compound & symmetry & functional & result \\
\hline
Ca3PtBi2 & Pnma & r2SCAN+rVV10 & nearest-neighbour Pt–Bi distance 2.81 Å; nearest-neighbour Ca–Pt distance 3.00 Å \\
YRh5SnP2 & P4/mmm & DFT (r2SCAN) & average Bader volume of Y 13.6 Å^3; average Bader volume of Rh 16.2 Å^3; average Bader volume of Sn 15.3 Å^3; average Bader volume of P 14.2 Å^3 \\
RuSbPo & P21/c & DFT (r2SCAN) & absolute value of the nuclear quadrupole coupling constant of antimony 393 MHz; highest NQR transition frequency for Sb 115 MHz; electric field gradient V_zz at Po -32.9 ×10²¹ V/m²; EFG asymmetry (Po) 0.95 \\
Rb7SmFe6O2(PO4)8 & P-1 & r2SCAN+U & incompressibility 52 GPa \\
La3ZnO6 & Cmc21 & DFT (r2SCAN) & average Bader volume of La 18.8 Å^3; average Bader volume of Zn 11.6 Å^3; average Bader volume of O 15.2 Å^3 \\
Mg3Ag4Zn & I4/mmm & DFT (r2SCAN) & PDOS(E_F) of silver 4d orbitals per eV per atom of Ag 0.029; PDOS(E_F) of zinc 3d orbitals per eV per atom of Zn 0.004 \\
CuZrF6·4H2O & P21/c & r2SCAN+rVV10 & pressure derivative of the band gap -29.7 meV/GPa; calculated change in band gap per unit volumetric strain 0.57 eV; calculated a_V (lowest direct gap) 0.50 eV; logarithmic derivative of the magnetic moment with respect to volume -0.01; bulk modulus of elasticity 19.1 GPa \\
W3Ga & Pm-3n & DFT (r2SCAN) & ε_2 at 3 eV excluding the intraband (Drude) term 25; ε_2 at 5 eV excluding the intraband (Drude) term 17 \\
Ba2NiRhBi4 & Amm2 & r2SCAN+rVV10 & reflectance (λ = 450 nm) 41 %; reflectance (λ = 550 nm) 47 %; reflectance (λ = 633 nm) 49 %; reflectance (λ = 650 nm) 49 % \\
C6H10Br4FeN2 & P21/m & r2SCAN+rVV10 & C 2p electron count per atom (filled states) 2.6; mean energy of the filled carbon 2p states measured from the valence band edge -6.62 eV; Br 4p electron count per atom (filled states) 5.5; mean energy of the filled bromine 4p states measured from the valence band edge -3.02 eV \\
ZrTi2Si & Cmcm & DFT (r2SCAN) & σ_abs/V for a small spherical nanoparticle in water at λ = 400–700 nm 15 μm²/μm³; σ_abs/V for a small spherical nanoparticle in water at λ = 700–1350 nm 4.7 μm²/μm³ \\
Ba2Cu2Cm2Ti2O11 & P4/mmm & r2SCAN+U & energy above the hull (EAH) 11 meV per atom; theoretical density 8.03 g/cm³; total moment μ_tot 0.00 μB per formula unit; energy of formation including the spin-orbit interaction -2.892 eV atom⁻¹ \\
RbNaHfTe3 & C2/c & r2SCAN+rVV10 & calculated bandgap 1.20 eV \\
CsGd2CuSeS3 & Cmcm & r2SCAN+rVV10 & mean energy of the filled copper 3d states measured from the valence band edge -1.73 eV; Se 4p electron count per atom (filled states) 4.8; mean energy of the filled selenium 4p states measured from the valence band edge -2.31 eV; S 3p electron count per atom (filled states) 4.8; mean energy of the filled sulfur 3p states measured from the valence band edge -2.89 eV \\
scandium monotelluride (ScTe) & P-6m2 & r2SCAN+rVV10 & on-site magnetic moment m_Sc 0.46 Bohr magnetons \\
Ba6As2NBr3 & C2/m & r2SCAN+rVV10 & electric field gradient V_zz at As 3.20 ×10²¹ V/m²; EFG asymmetry (As) 0.02; absolute value of the nuclear quadrupole coupling constant of arsenic 24.1 MHz; highest NQR transition frequency for As 12.0 MHz; electric field gradient V_zz at N 0.48 ×10²¹ V/m²; EFG asymmetry (N) 0.49 \\
Sr3In2Ge3O12 & Ia-3d & DFT (r2SCAN) & shear modulus G 61.2 GPa; Young's modulus 158 GPa; Poisson's coefficient ν 0.29; theoretical density 5.58 g/cm³; bulk modulus of elasticity 126 GPa; A^U 0.11 \\
Tl2TeO3 & P21/c & r2SCAN+rVV10 & elastic constant C46 1.6 GPa \\
Ca3Ga4 & Immm & DFT (r2SCAN) & ε_1 at 633 nm -0.79; imaginary part of the dielectric function at 633 nm 21 \\
K3AcNp2S6 & C2/m & hybrid DFT (HSE06) & calculated bandgap 1.70 eV \\
CaH2P4O12 & P21/c & DFT (r2SCAN) & conduction-band effective mass 0.56 m_0 \\
Cs2AuF6 & C2/m & DFT (r2SCAN) & unsigned on-site spin magnetic moment (Au, w/ SOC) 0.39 Bohr magnetons \\
Ca7Tl3N2 & Cmmm & DFT (r2SCAN) & mean atoms-in-molecules (AIM) charge on Ca 1.34 e; mean atoms-in-molecules (AIM) charge on Tl -1.75 e; mean atoms-in-molecules (AIM) charge on N -2.07 e \\
Pd3Ga2 & I4/mmm & DFT (r2SCAN) & reflectance (λ = 450 nm) 39 %; reflectance (λ = 550 nm) 50 %; reflectance (λ = 633 nm) 67 %; reflectance (λ = 650 nm) 69 % \\